DFT results

C$_{11}$H$_{7}$N (space group P2$_{1}$), pressure: 3 GPa by HSE06+D3 => calculated smallest direct gap 3.334 eV
Ga$_{2}$InTeSe$_{2}$ (space group P3m1), +2% biaxial (0001) strain at constant perpendicular cell length by rev-vdW-DF2 => energy relative to the unstrained cell 5.854 meV/atom, mean in-plane stress, positive in tension 1.663 GPa
IrCoCu2Al6 (space group P-3m1), P-3m1 order with 33% unlike pairs by r2SCAN-L => density of states within about 0.4 eV of the Fermi level 0.280 states/eV per atom
AgCO$_{3}$ (space group R$\bar{3}$c), +1% biaxial strain parallel to (0001) by CHGNet 0.3.0 (machine-learned potential) => energy relative to the unstrained cell 0.381 meV/atom, mean in-plane stress, positive in tension 0.488 GPa
RuCo3Al4 (space group P4/mmm) by optPBE-vdW => volume 12.2 Å³ per atom
Al$_{4}$Ru$_{5}$Ti (space group P4/mmm), pressure: 10 GPa by r2SCAN meta-GGA => change in volume -4.016 %
Ca3SO6 (space group R-3) by LAK => calculated band gap 4.84 eV
NiFe$_{3}$ (space group Immm) by EAM (force field) => volume 11.2 Å³ per atom
rhombohedral MnLa$_{2}$NiO$_{6}$ by HSE06 hybrid DFT => largest spin moment on one atom 2.820 μB [measured: MnLa2NiO6 (double perovskite): ordered moment 3 μB (ceramic, for Mn, neutron diffraction)]
TaW$_{3}$S$_{2}$Se$_{4}$Te$_{2}$ (space group P3m1), P3m1 atomic arrangement with 8% mixed pairs by HSE06+D3(BJ) (remark: doubtful: it includes the strain energy of another functional's geometry) => energy of formation -0.61 eV per atom
Ni$_{3}$CoCa$_{2}$ (space group C2/m) by r2SCAN meta-GGA => volume 15.4 Å³ per atom
BaOsGeO6 (space group P-31m) by DFT (PBEsol) => energy of formation -1.66 eV per atom
Zr$_{4}$S$_{5}$Se$_{2}$Te (space group P3m1), pressure: 6 GPa by GFN1-xTB (tight binding) (remark: doubtful: it relaxed to a cell whose proportions differ from the given one's by over 8%) => density of states within about 0.4 eV of the Fermi level 0.887 states/eV per atom
CoTe (space group I4/m) by MACE-MPA-0 (machine-learned potential) => volume 19.4 Å³ per atom
Nb3ZnIn2 (space group P4/mmm), at 12 GPa by r2SCAN meta-GGA => calculated band gap 0.00 eV
AlFe$_{2}$Nb (space group P4/mmm) by MGGAC => density of states within about 0.2 eV of the Fermi level 0.241 states/eV per atom, mean Fermi velocity 2.915 10⁵ m/s